- NH3 adsorbed on Ir(111) precovered with 1.2 (Cp) per nm², 1.61 nm² cell: r2SCAN+rVV10//rev-vdW-DF2 (remark: the same calculation in rev-vdW-DF2 missed its lab check on clean surfaces) adsorption energy (negative if bound) -1.19 eV